Simulation summary

cubic BN, silicon–magnesium defect pair (Si_B–Mg_B), defect charge 0, near-Cs geometry, strictly C1; HSE06 at r²SCAN's lattice; mean distance from Si to 4 N neighbours (for the defect's Si) 1.674 Å